Calculated properties

VTiSe3Te (space group Cm) by r²SCAN+D3(BJ) → crystallographic density Dx 5.672 g cm⁻³, mean distance to the closest neighbouring atom 2.540 Å, lattice constant a 13.98 Å, b 3.485 Å, lattice parameter c 6.154 Å, β (conventional cell) 115.2 deg
SbAs3Se2Te4 (space group Pm) by r²SCAN+D3(BJ) → crystallographic density Dx 6.110 g cm⁻³, mean distance to the closest neighbouring atom 2.806 Å, lattice constant a 6.955 Å, b 4.009 Å, lattice parameter c 10.16 Å, β (conventional cell) 103.2 deg
Sr2ZrNi3Sb4 (strontium zirconium nickel antimonide) (space group P-4m2) by PBEsol → crystallographic density Dx 7.065 g cm⁻³, mean distance to the closest neighbouring atom 2.773 Å, lattice constant a 4.458 Å, lattice parameter c 10.99 Å, Ni-site bond distance averaged over the first neighbor shell 2.625 Å
Y2Ru3Li (space group R-3m) by r2SCAN → crystallographic density Dx 7.648 g cm⁻³, mean distance to the closest neighbouring atom 2.783 Å, lattice constant a 5.253 Å, lattice parameter c 13.30 Å, ⟨d⟩ from the Li site to its 6 NNs 2.685 Å
NiSn (space group Pm-3m) by PBEsol → crystallographic density Dx 9.377 g cm⁻³, mean distance to the closest neighbouring atom 2.733 Å, lattice constant a 3.155 Å, ⟨d⟩ from the Sn site to its 12 NNs 2.873 Å
ordered Hg0.75Zn0.25S (space group Amm2) by PBEsol → crystallographic density Dx 6.927 g cm⁻³, mean distance to the closest neighbouring atom 2.439 Å, lattice constant a 4.049 Å, b 8.148 Å, lattice parameter c 11.56 Å, ⟨d⟩ from the S site to its 4 NNs 2.496 Å
TiPdS2 (titanium palladium sulfide) (space group P-6m2) by r2SCAN → crystallographic density Dx 5.047 g cm⁻³, mean distance to the closest neighbouring atom 2.316 Å, lattice constant a 3.323 Å, lattice parameter c 7.512 Å, ⟨d⟩ from the Ti site to its 6 NNs 2.420 Å
intermetallic VFeCu4 (space group Cmmm) by PBEsol (remark: doubtful) → crystallographic density Dx 8.783 g cm⁻³, mean distance to the closest neighbouring atom 2.434 Å, lattice constant a 3.452 Å, b 11.52 Å, lattice parameter c 3.433 Å, ⟨d⟩ from the Cu site to its 12 NNs 2.528 Å